| Crystal | Symmetry | System | Method | Result |
|---|---|---|---|---|
| AcSnGe | Cmcm | - | r²SCAN | formation enthalpy -0.67 eV/atom |
| Ge3Si3N8 | P-6 | - | HSE06 | theoretical band gap 4.86 eV |
| Li3Ta8Ir8Al3Sn5 | Cm | - | r²SCAN | G 92 GPa; Young's modulus E 238 GPa |
| Na2HfO3 | C2/m | (001)-oriented surface | r2SCAN+rVV10 | surface energy σ 1.21 J m⁻² |
| Nb2WSi2 | P4/mbm | - | r²SCAN | mass per unit volume 9.26 g/cm³; decomposition energy (negative if stable) 27 meV atom⁻¹; E_coh per atom 6.56 eV/atom; N(E_F) 0.51 per eV per atom |
| Zn8Ga4TaSb3N16 | P1 | - | r²SCAN | formation enthalpy -0.28 eV/atom |
| Cs2Cd2O3 | P21/c | - | r2SCANh | formation enthalpy -1.22 eV/atom |
| SrHf15O31 | P1 | - | r²SCAN | net magnetic moment μ 0.00 Bohr magnetons per atom |